Calculations on the (110) surface plane of AgGa2Sc8 [C2/m, #12] (8.9-Å-thick slab) with HSE12 yield a theoretical bandgap energy of 0.0 eV.
With rev-vdW-DF2, we obtain for the (100) surface plane of Cl4Cs2Mg [I4/mmm, #139] (10.1-Å-thick slab) a theoretical bandgap energy of 3.9 eV.
With PBEsol, we obtain for BiCa2MnO6 [C2/m, #12] a theoretical bandgap energy of 0.0 eV.
Calculations on the (100) surface plane of Ga2InLaPt [P4/nmm, #129] (6.6-Å-thick slab) with optB88-vdW yield a theoretical bandgap energy of 0.0 eV.